Calculated properties

Calculations on SrPdZnAs2 (space group I-4m2) with PBEsol yield a computed band gap E_g of 0.00 eV.